First-principles data

Crystal; Space group; Case; Theory; Remark; Result
gallium germanide GaGe₂; I4₁/amd; -; r2SCAN; -; "mass density 5.14 g cm⁻³; energy relative to competing phases 81 meV/atom; cohesive energy of the solid 3.44 eV/atom; total DOS at the Fermi energy 0.31 per eV per atom"
nickel aluminum oxide Ni₅Al₆O₁₄; Pmma; -; r2SCAN; -; E_f -2.44 eV/atom
LiBiSe2; P41212; (210) surface; r2SCAN+rVV10; -; surface energy 0.38 J/m^2
H1 Nb2 O3 Ta1; P4/mmm; -; r2SCAN; -; "mass density 9.10 g cm⁻³; energy relative to competing phases 68 meV/atom; cohesive energy of the solid 6.42 eV/atom; total DOS at the Fermi energy 0.38 per eV per atom"
terbium hafnium sulfide Tb₃HfS₆; P2₁/m; -; r2SCAN+rVV10; "4f moments left out; the magnetic order is undecided"; "maximum magnetic moment on an individual atom 0.14 μB; magnetisation μ_0M 0.02 T; abs((N_↑ − N_↓)/(N_↑ + N_↓)) at E_F 37 %; energy of the lowest non-ferromagnetic order relative to the ferromagnetic state 3 meV per magnetic atom"
rubidium vanadium chloride RbVCl₆; C2/c; (211̄) face; r2SCAN+rVV10; -; surface energy 0.21 J/m^2
silver magnesium fluoride Ag₂MgF₈; P4/mcc; -; HSE06 with independent particles; -; "Abbe number ν_d calculated with HSE06 bands 14.2; ε_∞ (HSE06-IPA) 3.02; linear absorption coefficient at a wavelength of 193 nm from HSE06 hybrid-functional bands 76.46 per μm"
tetragonal YC2; I4/mmm; (110) surface; r2SCAN+rVV10; -; work function 2.45 eV
As2 Ga1 La1 O1 Zn1; P4̄m2; temperature: 300; Boltzmann equation in PET-MAD, on a structure that the potential relaxed and DFT didn't; -; "orientationally averaged κ_ph at T = 300 K from the BTE with MLIP force constants 2.48 W m-1 K-1; lattice thermal conductivity (LTC) along the highest-LTC direction, MLFF-based BTE, 300 K 3.44 W m-1 K-1; MLIP-BTE phonon thermal conductivity at 300 K, minimised over all directions 0.56 W m-1 K-1; ratio of maximum to minimum directional lattice thermal conductivity at 300 K from the Boltzmann transport equation with a machine learning interatomic potential 6.08; average isotopically pure lattice thermal conductivity at 300 K (BTE, machine-learning potential) 2.49 W m-1 K-1; mode-averaged relative phonon linewidth ⟨Γ/ω⟩ (MLFF + BTE, 300 K) 4.16 %"
Ba2 Ge1 O4; Pnma; -; r2SCANh; -; atomic volume 16.9 Å³ per atom
SrSe3; Pca21; -; Boltzmann equation in r2SCAN+rVV10; -; "off-diagonal share of the phonon thermal conductivity at 300 K (r2SCAN including dispersion interactions) 42 %; ratio of largest to smallest principal lattice thermal conductivity at 300 K from the phonon Boltzmann equation at the r²SCAN level 1.04; κ_lat along the lowest-conductivity axis (T = 300 K, BTE, r²SCAN) 0.57 W m-1 K-1; r2SCAN+vdW average phonon linewidth-to-frequency ratio at 300 K 4.0 %; BTE-calculated mean phonon thermal conductivity κ_ph at 300 K using the r²SCAN functional 0.58 W m-1 K-1"
bismuth tin selenide BiSnSe₃; P2₁/m; -; linear response in PBEsol; -; electron-phonon coupling constant λ 0.78
intermetallic TaMo₈Fe (121); P4/m; -; r2SCAN; -; work function 4.62 eV
Ba1 La1 Mg1 O6 Ta1; C2/m; -; HSE06; -; theoretical E_g 5.66 eV
AuS; P21/c; -; r2SCAN+rVV10; -; E_f -0.06 eV/atom
bismuth platinum telluride Bi₄PtTe₃; R3m; (101̄4) face; r2SCAN+rVV10; -; surface energy 0.39 J/m^2